Fe5Ga3 (#65), Ru substituting for Fe (Ru_Fe) (site 1 of 3), 20% Ru doping
functional: r2SCAN meta-GGA
density of states N(E) averaged over approximately E_F ± 0.4 eV: 0.554 states/eV per atom
spin polarization P close to the Fermi level: -33.72 %
total spin magnetic moment of the cell: 11.25 Bohr magnetons
maximum spin magnetic moment on a single atom: 2.867 Bohr magnetons

Ni2Pd2CuAg (#2)
functional: MVS
density of states N(E) averaged over approximately E_F ± 0.4 eV: 1.121 states/eV per atom
spin polarization P close to the Fermi level: -73.29 %
maximum spin magnetic moment on a single atom: 0.764 Bohr magnetons

VW2 (I4/mmm), Mn substituting for V, 1 in 9
functional: DFT (PBEsol)
density of states N(E) averaged over approximately E_F ± 0.4 eV: 0.473 states/eV per atom

B2 RhAl (Pm-3m), Pt substituting for Rh, 1 in 16
functional: AM05
density of states N(E) averaged over approximately E_F ± 0.4 eV: 0.389 states/eV per atom

MoAl5 (#182), Pd substituting for Al (Pd_Al) (site 3 of 3), substituted fraction x = 1/40
functional: DFT (PBEsol)
density of states N(E) averaged over approximately E_F ± 0.4 eV: 0.264 states/eV per atom

NiZr (#139)
functional: DFT (PBEsol)
density of states N(E) averaged over approximately E_F ± 0.4 eV: 1.074 states/eV per atom

LaRhPd2Al4 (#166)
functional: HSE06 hybrid DFT
density of states N(E) averaged over approximately E_F ± 0.4 eV: 0.385 states/eV per atom

L12 Pt3In (Pm-3m), Hg substituting for In, 1 in 8
functional: DFT (PBEsol)
density of states N(E) averaged over approximately E_F ± 0.4 eV: 0.723 states/eV per atom

ordered PtS0.2Se1.8 (#156), neutral Se vacancy (V_Se) (site 1 of 9), calculated in a cell of 45 atoms
functional: r2SCAN meta-GGA
density of states N(E) averaged over approximately E_F ± 0.4 eV: 0.227 states/eV per atom

RuRhZnSn (#216), neutral Sn-on-Rh antisite (Sn_Rh), calculated in a cell of 32 atoms
functional: DFT (PBEsol)
density of states N(E) averaged over approximately E_F ± 0.4 eV: 0.325 states/eV per atom

Ti2WCuAl8 (Amm2), Ga substituting for Al (next to 8 Al, 1 Cu, 2 Ti and 1 W), 1 in 24
functional: r2SCAN meta-GGA
density of states N(E) averaged over approximately E_F ± 0.4 eV: 0.401 states/eV per atom

Ba4Ni (#43), neutral Ni vacancy (V_Ni), calculated in a cell of 30 atoms
functional: HSE06 hybrid DFT
density of states N(E) averaged over approximately E_F ± 0.4 eV: 0.843 states/eV per atom

HfV2Ga4 (#139), neutral Hf vacancy (Vac_Hf), calculated in a cell of 28 atoms
functional: HSE06 hybrid DFT
density of states N(E) averaged over approximately E_F ± 0.4 eV: 0.339 states/eV per atom

Ti4TaN4 (#87), neutral Ta vacancy (V_Ta), calculated in a cell of 36 atoms
functional: r2SCAN meta-GGA
density of states N(E) averaged over approximately E_F ± 0.4 eV: 0.381 states/eV per atom

Ta11Nb (#65), Pb substituting for Ta (Pb_Ta) (site 2 of 5), 9.09% Pb doping
functional: DFT (PBEsol)
density of states N(E) averaged over approximately E_F ± 0.4 eV: 0.948 states/eV per atom

PdPtNi4B2 (#38)
functional: DFT (PBEsol)
density of states N(E) averaged over approximately E_F ± 0.4 eV: 0.750 states/eV per atom
modulus of rigidity (Hill average): 52.78 GPa
E_VRH: 147.6 GPa
highest Gamma-point phonon wavenumber of the calculated cell: 557.6 cm-1
formation energy referenced to the Cmcm phases of PtNi2B and PdNi2B: -0.545 meV atom⁻¹
ν_VRH: 0.399

ordered Ni5Al0.5Ga0.5As (#139)
functional: DFT-LDA
density of states N(E) averaged over approximately E_F ± 0.4 eV: 0.411 states/eV per atom

SrCuGa2Al (#119), Cd substituting for Ga (Cd_Ga), substituted fraction x = 1/10
functional: HSEsol
density of states N(E) averaged over approximately E_F ± 0.4 eV: 0.295 states/eV per atom

Sc2AgGa (#225), neutral Sc vacancy (V_Sc), calculated in a cell of 32 atoms
functional: DFT (PBEsol)
density of states N(E) averaged over approximately E_F ± 0.4 eV: 0.825 states/eV per atom

NiCo2S4 (Fd-3m)
functional: DFT-LDA
density of states N(E) averaged over approximately E_F ± 0.4 eV: 0.582 states/eV per atom

SnSTe (R3m)
functional: DFT (PBEsol)
density of states N(E) averaged over approximately E_F ± 0.4 eV: 0.371 states/eV per atom

Ni2Si (#189), In substituting for Si (In_Si) (11-fold site), substituted fraction x = 1/9
functional: r2SCAN+rVV10
remark: doubtful: the average over energy may be far from the value at the Fermi level itself, and can even change the other way
density of states N(E) averaged over approximately E_F ± 0.4 eV: 0.405 states/eV per atom

Ca3Pt7Zn2 (C2/m), Ag substituting for Zn, 1 in 6
functional: r2SCAN meta-GGA
density of states N(E) averaged over approximately E_F ± 0.4 eV: 0.480 states/eV per atom

SnSb3 (#25), Si substituting for Sb (Si_Sb) (next to 2 Sb and 4 Sn), substituted fraction x = 1/24
functional: r2SCAN+SOC
remark: doubtful: the cells may differ in a second way, such as a distortion that only some of them made, so their differences needn't come from the stated change
density of states N(E) averaged over approximately E_F ± 0.4 eV: 0.417 states/eV per atom

HfTaFe4 (#216), Nb substituting for Ta (Nb_Ta), 25% Nb doping
functional: r2SCAN meta-GGA
density of states N(E) averaged over approximately E_F ± 0.4 eV: 0.725 states/eV per atom
spin polarization P close to the Fermi level: 2.62 %
total spin magnetic moment of the cell: 29.02 Bohr magnetons
maximum spin magnetic moment on a single atom: 2.376 Bohr magnetons

Ba4Zn (I4/m)
functional: r2SCAN meta-GGA
density of states N(E) averaged over approximately E_F ± 0.4 eV: 1.153 states/eV per atom

Mn2SiGe (P21)
functional: r2SCAN meta-GGA
density of states N(E) averaged over approximately E_F ± 0.4 eV: 0.394 states/eV per atom
spin polarization P close to the Fermi level: -28.34 %
maximum spin magnetic moment on a single atom: 2.431 Bohr magnetons

BaAg2Sn3 (#191), neutral Ba vacancy (V_Ba), calculated in a cell of 36 atoms
functional: r2SCAN meta-GGA
density of states N(E) averaged over approximately E_F ± 0.4 eV: 0.345 states/eV per atom

WNi7 (#187)
functional: r2SCAN meta-GGA
remark: doubtful: the average over energy may be far from the value at the Fermi level itself, and can even change the other way
density of states N(E) averaged over approximately E_F ± 0.4 eV: 1.221 states/eV per atom

Y5Si3 (P63/mcm)
functional: rev-vdW-DF2
density of states N(E) averaged over approximately E_F ± 0.4 eV: 0.655 states/eV per atom

Mo2P3 (#187), neutral Mo vacancy (V_Mo), calculated in a cell of 35 atoms
functional: DFT-LDA
density of states N(E) averaged over approximately E_F ± 0.4 eV: 0.301 states/eV per atom

Rh7Sn (#225)
functional: BEEF-vdW
density of states N(E) averaged over approximately E_F ± 0.4 eV: 1.140 states/eV per atom